Simulation summary

Task: estimate the PBEsol result for SbAsN6 in R3 (remark: without LO-TO splitting).
Answer: highest phonon wavenumber at q = 0 (without LO–TO splitting) 908 cm-1

Q: What does r2SCAN give for tetragonal AgCuB2S4 in I-4, tetragonal?
A: The average volume per atom is 15.1 Å³ per atom.

Q: What does HSE06 give for tetragonal AlPt2Nb in P4/mmm, tetragonal?
A: The density of states within about 0.2 eV of the Fermi energy is 0.491 states/eV per atom, the mean Fermi speed is 5.122 10⁵ m/s, the Voigt–Reuss–Hill shear modulus is 89.11 GPa, the Hill Young's modulus EH is 236.9 GPa, the C11 is 333.8 GPa and the C12 is 152.6 GPa.

Q: What does HSE06 give for orthorhombic Zn2Cd3Se4Te in Imm2, orthorhombic?
A: The E_form is -0.75 eV per atom.

Q: What does SevenNet-0 (machine-learned potential) give for monoclinic Si2SnGe in Cc, monoclinic (+1% uniaxial strain along [001])?
A: The lowest zone-centre optic mode frequency (negative when imaginary) is 75.13 cm-1.

Task: estimate the r2SCAN result for rhombohedral Rh5Mg in R32, rhombohedral (+2.4% biaxial strain in the (0001) plane) (remark: without LO-TO splitting).
Answer: highest phonon wavenumber at q = 0 (without LO–TO splitting) 331 cm-1

Task: estimate the rVV10 result for tetragonal InAs in P4/nmm, tetragonal (remark: doubtful).
Answer: density of states within about 0.2 eV of the Fermi energy 0.249 states/eV per atom

Q: What does PBEsol give for Au2SbTe in P-6m2 (on the lattice of Cu2SbTe)?
A: The density of states within about 0.2 eV of the Fermi energy is 0.317 states/eV per atom, the unscreened plasma energy averaged over polarisation directions is 8.006 eV, the ħω_p,ab is 7.840 eV, the Drude ħω_p (c-axis component) is 8.328 eV, the ⟨ρλ⟩ (orientational average) is 9.765 10⁻¹⁶ Ω m² and the in-plane ρλ product is 10.11 10⁻¹⁶ Ω m².

Q: What does mBEEF give for rhombohedral Ga2Zn2O5 in R3m, rhombohedral (+3% biaxial strain in the (10-10) plane, other dimensions held)?
A: The calculated VBM–CBM gap is 1.54 eV.

Task: estimate the HSE06 result for orthorhombic AlBP2 in Pmn2_1, orthorhombic.
Answer: average volume per atom 15.6 Å³ per atom

Q: What does PBEsol give for rhombohedral Au2Nb3Ti3 in R32, rhombohedral?
A: The incompressibility is 180 GPa.

Task: estimate the r2SCAN result for cubic YKFr2Br6 in Fm-3m, cubic.
Answer: average volume per atom 41.1 Å³ per atom